r²SCAN gives LaPt2 [P6/mmm, #191] an E_coh (SOC) of 5.77 eV atom⁻¹.

r²SCAN predicts that β-molybdenum diboride [R-3m, #166] has a DOS at E_F of 0.30 per eV per atom.

r²SCAN predicts that Sr3In9Ge2 [Immm] has a V/N of 27.4 Å³ per atom.

r2SCAN+rVV10 gives K3Pu3SbSe8 [R-3m, #166] a magnitude of e²qQ/h at the Sb site of 55.1 MHz and a highest nuclear quadrupole resonance frequency of antimony of 16.5 MHz.